Simulation summary

When an ordered monolayer of the alcohol C10H5F17O (R-OH → RO* + H*, R = 1H,1H,2H,2H-perfluorodecyl, H* on a surface anion) on clean (-111) surface of monoclinic HfO2 (molecular coverage 3.44 nm⁻², 3 per periodic cell) is calculated with rev-vdW-DF2 (remark: this kind of calculation missed its lab check; such tilts were far too large; protons moved, so the layer isn't quite the equation's product), the mean tilt of the tails from the surface normal is 33 degrees.